First-principles data

Formula & Case & Theory & Remark & Vacuum level with the adsorbate relative to that of the adsorbate-free surface [eV] \\
\hline
H-terminated Si0.5Ge0.5(100)-(2×1) (one H per dimer atom) & adsorbed atomic O, surface coverage 0.82 nm⁻² & r2SCAN on r2SCAN+rVV10 geometries & one random arrangement of the alloy; a bond of the surface opens & 0.03 \\
am-SiO2 with a surface OH concentration of 4.1 per nm² & intact adsorbed SiH2, surface coverage 0.69 nm⁻² & r2SCAN on r2SCAN+rVV10 geometries & one small patch, and a learned potential made the glass; the surface is metastable, as it has a lower form; at best metastable, as a reacted form is lower & 0.32 \\
bare amorphous InGaZnO4 & reacted HCOOH (split into CHO2 (on In and Zn) and H (on O)), coverage 0.86 per nm² & r2SCAN on r2SCAN+rVV10 geometries & one small patch, and a learned potential made the glass; other products may be lower & -0.67 \\
pristine AlN(10-10) & intact adsorbed SiMe3Cl, surface coverage 1.08 nm⁻² & r2SCAN on r2SCAN+rVV10 geometries & at best metastable, as a reacted form is lower & -1.13 \\
β-Si3N4(0001) with 6.0 NH2 and 6.0 NH per nm² & intact adsorbed ZnMe2, coverage 0.67 per nm² & r2SCAN on r2SCAN+rVV10 geometries & - & 0.73 \\
bare (0001) surface of α-Al2O3 & reacted EtCOOH (split into C3H5O2 (on Al) and H (on O)), surface coverage 0.73 nm⁻² & r2SCAN on r2SCAN+rVV10 geometries & other products may be lower & -0.21 \\
p(2×2) asymmetric-dimer reconstruction of clean Ge(100) & reacted AlMe3 (split into C2H6Al (on Ge) and CH3 (on Ge)), surface coverage 0.78 nm⁻² & r2SCAN on r2SCAN+rVV10 geometries & other products may be lower & -0.39 \\
hydroxylated (-111) surface of monoclinic HfO2 with 2.3 terminal and 2.3 bridging OH groups per nm² & adsorbed product of the step O-H* + Si(OEt)4 → O-Si(OEt)3* + EtOH, surface coverage 0.76 nm⁻² & r2SCAN on r2SCAN+rVV10 geometries & the product may have lower forms & -0.39 \\